{"compound": "CuI_ads → Cu_ads + I_ads on the (111) surface of copper", "method": "rev-vdW-DF2", "Cu-I distance in the transition state (breaking bond) [Å]": 3.35, "magnitude of the transition state's imaginary frequency (rigid slab) [cm-1]": 34, "net Bader charge on the adsorbate in the transition state [e]": -0.23, "zero-point correction to the forward barrier [eV]": -0.01}
{"compound": "*Al(CH3CH(CH2)CH3)2 + *CuI → *Al(CH3CH(CH2)CH3)2I + *Cu over θ-CuAl2(001) (Al-terminated)", "method": "rev-vdW-DF2", "remark": "the barrier may be too low, as DFT didn't follow the whole path", "Cu-I distance in the transition state (breaking bond) [Å]": 4.03, "Al-I distance in the transition state (forming bond) [Å]": 3.56, "magnitude of the transition state's imaginary frequency (rigid slab) [cm-1]": 21, "net Bader charge on the adsorbate in the transition state [e]": -1.41, "zero-point correction to the forward barrier [eV]": 0.01}